First-principles data

| crystal | symmetry | system | theory | result |
|---|---|---|---|---|
| monoclinic Au8Pd3 | C2/m | V_{Pd}^0 defect (next to 11 Au and 1 Pd), calculated in a cell of 33 atoms | HSEsol | electronic density of states near the Fermi level (within about 0.4 eV) 0.239 states/eV per atom |
| hexagonal Ge3Hf5 | P63/mcm | Be_{Ge} defect, 1 of 12 replaced | PBEsol | electronic density of states near the Fermi level (within about 0.4 eV) 0.488 states/eV per atom |
| tetragonal Co2Fe3MnSiSn | P-4m2 | - | HSE03 | electronic density of states near the Fermi level (within about 0.4 eV) 0.395 states/eV per atom; spin polarization near the Fermi level -26.94 %; maximum local spin moment 3.315 Bohr magnetons |
| monoclinic Al7Co5Pt2 | P2/m | - | TPSS | electronic density of states near the Fermi level (within about 0.4 eV) 0.371 states/eV per atom; spin polarization near the Fermi level 39.91 %; maximum local spin moment 0.697 Bohr magnetons |
| hexagonal BaSi2 | P6/mmm | - | LDA | electronic density of states near the Fermi level (within about 0.4 eV) 0.550 states/eV per atom |
| tetragonal Au5GeIn | P4/mmm | Sn_{In} defect, 1 of 4 replaced | r2SCAN+SOC | electronic density of states near the Fermi level (within about 0.4 eV) 0.314 states/eV per atom |
| tetragonal AsPd4Sn3Sr2 | P-4m2 | - | HSE12 | electronic density of states near the Fermi level (within about 0.4 eV) 0.387 states/eV per atom |
| orthorhombic MoNbS8W2 | Pmm2 | Fe_{W} defect (site 2 of 2), 1 of 4 replaced | PBEsol | electronic density of states near the Fermi level (within about 0.4 eV) 0.455 states/eV per atom; total spin moment per cell 0.000 Bohr magnetons; maximum local spin moment 0.000 Bohr magnetons |